* BaZrTeO6 (space group P-31c), at T = 300 K: r²SCAN lattice thermal conductivity 3.9 W/(m K), isotopically pure lattice thermal conductivity 4.0 W/(m K), lattice thermal conductivity in 100 nm grains 3.1 W/(m K), lattice thermal diffusivity 2.0 mm²/s, isochoric heat capacity 1.95 MJ/(m³ K), heat capacity weighted anharmonic linewidth percent of frequency 1.5
* Sr2HfS4 (space group Pbam): HSE06 electronic permittivity 5.19, refractive index 2.28, birefringence 0.166, reflectance below the gap 0.152, electronic polarisability 24.0 Å³ per formula unit
* Ba3NbAs3O (space group Pnma): r2SCAN+rVV10 mean phonon frequency (Ba) 87 cm-1, mean phonon frequency (Nb) 225 cm-1, mean phonon frequency (As) 137 cm-1, mean phonon frequency (O) 395 cm-1
* La3ZnAlS7 (space group P63): r²SCAN (remark: signs depend on the cell's orientation) piezoelectric stress coefficient (e14) 0.00 C/m², piezoelectric stress coefficient (e15) 0.14 C/m², piezoelectric stress coefficient (e31) 0.23 C/m², piezoelectric stress coefficient (e33) -1.22 C/m²